[r²SCAN] Mg5Rh2Pt [Pbam], Ni atom occupying a Pt lattice site (NiPt), 1 in 4: lattice constant a = 5.496 Å, lattice constant b = 10.75 Å, lattice constant c = 4.361 Å, mean distance from the doped site to its 8 nearest neighbours = 2.629 Å, change in volume per atom = -0.686 %
[PBEsol] Ge6S3SeTe2 [P1], As atom occupying a Te lattice site (AsTe) (site 1 of 2), 1 in 4: lattice constant a = 3.874 Å, lattice constant b = 7.014 Å, lattice constant c = 10.27 Å, mean distance from the doped site to its 6 nearest neighbours = 2.705 Å, change in volume per atom = -4.069 %
[r²SCAN] zinc monosulfide (ZnS) [P3m1], Ca atom occupying a Zn lattice site (CaZn) (site 1 of 8), 1 in 24: lattice constant a = 3.832 Å, lattice constant c = 25.13 Å, mean distance from the doped site to its 4 nearest neighbours = 2.629 Å, change in volume per atom = 2.049 %
[r²SCAN] Ag7Cu2In3 [Pm], Cd substituting for In (12-fold site), 1 in 9: lattice constant a = 4.976 Å, lattice constant b = 9.439 Å, lattice constant c = 5.103 Å, mean distance from the doped site to its 12 nearest neighbours = 2.955 Å, change in volume per atom = -0.394 %
[r²SCAN] Hf3Ta4C7 [R-3m]: lattice constant a = 3.210 Å, lattice constant c = 54.88 Å
[r²SCAN] Ga4Al2P3As3 [Pm]: lattice constant a = 6.813 Å, lattice constant b = 3.935 Å, lattice constant c = 9.642 Å
[r²SCAN] Ag3VTe4 [Pmn21]: lattice constant a = 8.733 Å, lattice constant b = 7.617 Å, lattice constant c = 7.398 Å
[r²SCAN] Y3Al2 [P4/mbm]: lattice constant a = 7.959 Å, lattice constant c = 4.237 Å
[r²SCAN] RuIr5 [Cmmm]: lattice constant a = 3.832 Å, lattice constant b = 11.50 Å, lattice constant c = 3.833 Å
[HSE06] Ba2SeH2 [P-3m1]: lattice constant a = 4.586 Å, lattice constant c = 7.496 Å, density = 4.326 g/cm³, mean distance to the nearest neighbour = 2.820 Å, shortest distance between two atoms = 2.706 Å
[r²SCAN] CaRhPtGa2 [P4/nmm]: lattice constant a = 4.280 Å, lattice constant c = 10.08 Å, density = 8.589 g/cm³, mean distance to the nearest neighbour = 2.627 Å, shortest distance between two atoms = 2.457 Å
[r²SCAN] ZnSn2 [Fm-3m], Hg atom occupying a Zn lattice site (HgZn), 1 in 8: lattice constant a = 6.729 Å, mean distance from the doped site to its 8 nearest neighbours = 3.017 Å, change in volume per atom = 1.942 %
[r²SCAN] La2ScPd4Sb3 [P-4m2]: lattice constant a = 4.479 Å, lattice constant c = 11.32 Å
[r²SCAN] Mg2Pb3S4Se [C2/m]: lattice constant a = 6.945 Å, lattice constant b = 4.009 Å, lattice constant c = 17.03 Å
[r²SCAN] In4GaAl3Sb8 [R3m], Cd atom occupying an In lattice site (CdIn) (site 1 of 2), 1 in 8: lattice constant a = 8.957 Å, lattice constant c = 22.15 Å, mean distance from the doped site to its 4 nearest neighbours = 2.780 Å, change in volume per atom = -0.357 %
[PBEsol] Co2AgAl4 [R3m]: lattice constant a = 2.783 Å, lattice constant c = 43.61 Å